* α-SrSiO3 (C2/c): r2SCAN0 net moment 0.0 μB/atom
* hexagonal Cl₃Cs₅Pt (P6̄2m, #189): HSEsol volume 42 Å³/atom
* trigonal Ba₄Rb₂S₅ (P3̄m1, #164): r2SCAN+rVV10 volume 33 Å³/atom
* hexagonal NaTe (P6₃/mmc, #194): r²SCAN calculated band gap 0.0 eV
* pseudo-hollandite Cr₅Se₈Tl: r²SCAN largest atomic moment 2.94 μB, magnetisation 0.57 T, lead of parallel spins over the best other order 4 meV per magnetic atom
* orthorhombic Al₅Ce₄Ni₁₅ (Cmmm, #65): r²SCAN volume 14 Å³/atom
* tetragonal F₄HgRb (I4₁/a, #88): r²SCAN energy of formation -1.9 eV/atom
* Ce3Te (Pm-3m): GGA-PBE largest atomic moment 0.77 μB, magnetisation 0.29 T, size of the spin polarisation at Fermi level 24 %, lead of parallel spins over the best other order 19 meV per magnetic atom
* cubic AlBr₄I₄LiSi (P2₁3, #198): r²SCAN net moment 0.0 μB/atom
* orthorhombic ILaPt (Pnma, #62): GGA-PBE energy of formation -1.1 eV/atom
* MnSO4 (Cmcm), double counting: following, kelvin: 600: PBEsol+DMFT at 600 K, paramagnetic gap of the paramagnet by DMFT 5.9 eV, paramagnet's largest lasting local moment along one axis by DMFT 4.9 μB, largest instantaneous local moment along one axis by DMFT 4.88 μB
* tetragonal BaCuSF (barium copper sulfur fluoride) (P4/nmm, #129): r²SCAN net moment 0.0 μB/atom
* Cs2PbI2Cl2 (I4/mmm): r2SCAN+rVV10 energy of formation -1.7 eV/atom
* Ca4Gd2Mg3 (I4/mmm): GGA-PBE net moment 0.0 μB/atom
* monoclinic MnGaO₂(OH)·H₂O (Pc, #7): r2SCAN+U+rVV10 net moment 0.0 μB/atom
* tetragonal ZrSiSe (zirconium silicon selenide) (P4/nmm, #129): HSE06 calculated band gap 0.0 eV